First-principles data

zircon-type O$_4$SiZr, aluminum-on-silicon substitution neighboring a fluorine-on-oxygen substitution, charge 0, atom: Al with 3 O at 1.70 Å and 1 F at 1.76 Å, part of the defect / r2SCAN ΔSCF (remark: such values missed their lab check, which had only other elements) / core-level Al 2p binding-energy shift (relative to Al on Si's site at charge -1): 1.13 eV / initial-state part of the Al 2p shift (relative to Al on Si's site at charge -1): 1.01 eV / final-state (screening) part of the Al 2p shift (relative to Al on Si's site at charge -1): 0.12 eV
Ge (Fd$\bar{3}$m), periodically ordered alloy containing 1 S_Ge per 16 Ge lattice sites, neutral Ge15S cell of symmetry F-43m, in shear on (111) along [11-2], other stresses relaxed / r²SCAN / strain energy (at 21% shear strain): 66.7 meV/atom / strain energy (at 24.5% shear strain): 86.7 meV/atom / strain energy (at 26.2% shear strain): 97.2 meV/atom / strain energy (at 28% shear strain): 107.8 meV/atom / strain energy (at 29.8% shear strain): 118.4 meV/atom / strain energy (at 31.5% shear strain): 128.6 meV/atom